With PBEsol, we obtain for Na$_{5}$H$_{4}$Cl (Immm) (remark: without LO-TO splitting) a highest optical phonon frequency at Γ of 828 1/cm.

Calculations on Ge$_{3}$Se$_{2}$S (P$\bar{1}$) with r2SCAN+rVV10 yield an E$_{form}$ of -0.27 eV atom⁻¹.

With PBEsol, we obtain for Ti$_{3}$GaC (Cmcm) (-0.8% uniaxial strain parallel to [001]) a lowest zone-centre optic mode frequency (negative when imaginary) of 138.0 1/cm.

With r2SCAN, we obtain for LuInGa$_{2}$N$_{4}$ (I$\bar{4}$) a static k value of 11.0.

With HSE06, we obtain for VRh (P2/m) (biaxially strained by -1% in the (001) plane) (remark: without LO-TO splitting) a highest optical phonon frequency at Γ of 308 1/cm.

Calculations on Ta2Nb3Ge (R-3m) with r2SCAN yield a ρ$_{0λ}$ along c of 12.66 10⁻¹⁶ Ω m².

With LDA, we obtain for CaSn2Br6 (R-3m) a calculated min. direct gap of 1.927 eV.

With r2SCAN, we obtain for Co$_{2}$NiGa (F$\bar{4}$3m) a density of 8.805 g cm⁻³, an avg. NN distance r$_{NN}$ of 2.471 Å, a lattice parameter a of 5.706 Å and a ⟨d$_{NN}$⟩ (Co site, 8-fold coordination) of 2.471 Å.

Calculations on Ti2Rh (I4/mmm) (-1% biaxial strain in the (100) plane) with PBEsol yield a volume of 14.7 Å3/atom.

With r2SCAN, we obtain for Ti$_{3}$Cu$_{4}$ (I4/mmm) (biaxially strained by -2% in the (001) plane) a lowest zone-centre optic mode frequency (negative when imaginary) of 118.8 1/cm.

With r2SCAN, we obtain for Cd$_{4}$Hg$_{2}$S$_{3}$TeSe$_{2}$ (Cm) (biaxially strained by -3.6% in the (001) plane) a strain energy of 19.16 meV per atom and a half-trace of the in-plane stress tensor (compression negative) of -3.060 GPa.

Calculations on Hf2Si3C5 (Imm2) with r2SCAN yield a volume of 11.5 Å3/atom.